DFT results

HSE06//r2SCAN+rVV10 predicts that the reaction OH(surface) + 1/2 Cl2(g) → Cl(surface) + 1/2 O2(g) + 1/2 H2(g) on amorphous HfO2 with an initial OH coverage of 6.7 nm⁻², after substitution of 6.7 OH/nm² by Cl (1.20 nm² surface cell) (remark: not checked against measurements; a rebuilt layer, which a real surface needn't reach; one patch of a glass that a learned potential made) has a ΔEr averaged over coverage from 0 to this value of 1.56 eV.
ωB97M-V//r2SCAN+rVV10 gives the ligand transfer F* + NbCl5 → Cl* + NbFCl4, which hands Cl to a top Zn atom (originally bonded to 4 F and 1 O) on fluorinated wurtzite ZnO(10-10), with 11.9 F per nm² (1.34 nm² cell) (remark: r2SCAN+rVV10 missed its lab check on barriers; a higher saddle may lie on the way; a ligand has nearly transferred in the adsorbed state; a lower path may exist; much of the barrier may be the way back from a partly reacted state; the surface is metastable, as it has a lower form) a barrier height measured from the adsorbed state of 0.26 eV.